compound & system & method & remark & result \\
\hline
a free-standing (001) film of 6 cation layers cut from tetragonal (P42/nmc) Hf0.5Zr0.5O2 & indexed on a 3.6 × 3.6 × 5.2 Å cell, Hf and Zr in alternate planes, with 2 HCl taken up on each face per 26 Å² cell & r²SCAN+rVV10 & not checked against measurements; sensitive to the arrangement of H & size of the vacuum-level shift from one face to the other 0.00 eV; ionization energy shift with respect to the bare film (referenced to the bulk band edge, average of both faces) 1.00 eV \\
isolated slab with 6 metal-atom layers built from bulk P42/nmc ZrO$_{2}$ in the (110) orientation & top and bottom surfaces each with 2 HCl added per 26 Å², Miller indices of the 3.6 × 3.6 × 5.2 Å cell & r²SCAN on r²SCAN+rVV10 geometries & not checked against measurements; it may have no barrier to the lower form; sensitive to the arrangement of H; only metastable & size of the vacuum-level shift from one face to the other 0.01 eV \\
free-standing Al$_{2}$O$_{3}$(100) (θ parent phase, C2/m, thickness of 6 cation layers) & 2 HF adsorbed per side per 33 Å², (2×1) surface unit cell, indices of the 11.8 × 2.9 × 5.6 Å bulk cell & r²SCAN on r²SCAN+rVV10 geometries & not checked against measurements; sensitive to the arrangement of H & size of the vacuum-level shift from one face to the other 0.00 eV \\
6-cation-layer brookite TiO$_{2}$(100) slab in vacuum & top and bottom surfaces each with 1 H$_{2}$O added per 28 Å², Miller indices of the 9.2 × 5.4 × 5.1 Å cell & r²SCAN on r²SCAN+rVV10 geometries & not checked against measurements; sensitive to the arrangement of H & size of the vacuum-level shift from one face to the other 0.00 eV \\
nonpolar o-phase (Pbcn) HfO$_{2}$ (100) film with 6 layers of metal ions and vacuum on both sides & top and bottom surfaces each with 1 HF added per 30 Å², Miller indices of the 4.9 × 5.7 × 5.2 Å cell & PBEsol on r²SCAN+rVV10 geometries & not checked against measurements; sensitive to the arrangement of H & size of the vacuum-level shift from one face to the other 0.01 eV \\
freestanding (111)-oriented cubic fluorite CeO$_{2}$ (Fm-3m) film 5 cation layers thick & H$_{2}$O adsorbed on both faces, 3 per 51 Å² on each & PBEsol on r²SCAN+rVV10 geometries & not checked against measurements; sensitive to the arrangement of H & size of the vacuum-level shift from one face to the other 0.42 eV \\
free-standing wz-AlN(10-10) (bulk space group P6_3mc, thickness of 6 cation layers) & cell: 2×1, cell area: 31 Å², H$_{2}$O uptake: 1 per face per cell & LDA on r²SCAN+rVV10 geometries & not checked against measurements; sensitive to the arrangement of H & size of the vacuum-level shift from one face to the other 0.00 eV \\
a free-standing (210) film of 16 cation layers cut from rock salt (Fm-3m) MgO & 2×1 cell, with 2 HF taken up on each face per 39 Å² cell & LDA on r²SCAN+rVV10 geometries & not checked against measurements; sensitive to the arrangement of H & size of the vacuum-level shift from one face to the other 0.00 eV \\